Computed values

compound & symmetry & case & method & result \\
\hline
TaVN2 (100) & Imm2, orthorhombic & 7.1 Å thick & MACE-MPA-0 (machine-learned potential) & γ_surf 2.00 J m⁻² \\
Sr2TiZrO6 & P4/mmm, tetragonal & - & rigid-ion Morse (force field) & cell volume per atom 13.2 Å³/atom \\